First-principles data

methyl-terminated amorphous SiO2 with residual OH (2.8 Si-CH3 and 1.4 OH per nm²), a model of SiOCH, reaction C-H* + RuO4 → C-(RuO4·H)*, slab cell with a surface area of 1.45 nm² by r2SCAN+rVV10 (remark: this method missed its lab check on barriers; one patch of a glass that a learned potential made; the slab may have a lower form) => transition-state energy referenced to the reactants at infinite separation 0.78 eV